DFT results

Crystal & Symmetry & Functional & Remark & Result \\
\hline
1T-NbS2 & P-3m1 & rev-vdW-DF2 & - & electronic density of states near the Fermi level (within about 0.2 eV) 0.595 states/eV per atom; avg. Fermi velocity v$_{F}$ 4.461 10⁵ m/s \\
RbAgSiF$_{6}$ & P312, trigonal & RPA@r²SCAN & doubtful: it includes the strain energy of another functional's geometry & ΔH$_{f}$ -2.86 eV atom⁻¹ \\